{"compound": "Tl2PdF6", "space_group": "P-3m1, trigonal", "method": "r2SCAN", "formation energy [eV per atom]": -1.81}
{"compound": "BaCr2O4", "space_group": "P21/m", "method": "r2SCAN+U", "formation energy [eV per atom]": -2.61}
{"compound": "La2PtSi3", "space_group": "Imm2, orthorhombic", "method": "r2SCAN", "formation energy [eV per atom]": -1.05}
{"compound": "Ba2SnTcO6", "space_group": "P4/mmm, tetragonal", "method": "HSE06", "formation energy [eV per atom]": -2.25}
{"compound": "BaMg2N2", "space_group": "P-3m1, trigonal", "method": "r2SCAN", "formation energy [eV per atom]": -0.75}
{"compound": "silver copper selenide", "space_group": "P4/nmm, tetragonal", "method": "r2SCAN+rVV10", "formation energy [eV per atom]": -0.10}
{"compound": "LiCoP2O7", "space_group": "C2, monoclinic", "method": "r2SCAN+U", "formation energy [eV per atom]": -2.21}
{"compound": "Sc8Mg5Al7", "space_group": "R-3m, rhombohedral", "method": "PBE", "formation energy [eV per atom]": -0.31}
{"compound": "MnAu2", "space_group": "Cmmm, orthorhombic", "method": "PBE", "formation energy [eV per atom]": 0.01}
{"compound": "Rb2CuInBr6", "space_group": "R3, rhombohedral", "method": "r2SCAN+rVV10", "formation energy [eV per atom]": -1.27}
{"compound": "K2Cu4S3", "space_group": "P63/mcm, hexagonal", "method": "r2SCAN+rVV10", "formation energy [eV per atom]": -0.53}
{"compound": "Sr2Rh3ZnP4", "space_group": "C222, orthorhombic", "method": "r2SCAN", "formation energy [eV per atom]": -0.89}